Calculated properties

r2SCAN+rVV10 predicts that Pb7LaGdTh7Cl48 in P1, no. 1 has a crystallographic density D$_x$ of 4.25 g/cm3, an energy above the lowest-energy combination of other phases of 84 meV/atom and an atomisation energy per atom of 4.31 eV/atom.
r2SCAN+U gives Ni$_{37}$Os$_2$O$_{40}$ in P$\bar{1}$, no. 2 a maximum local magnetic moment of 1.66 μ_B, a spontaneous magnetization of 0.03 T and an E(lowest non-FM order) − E(FM) of -95 meV per magnetic atom.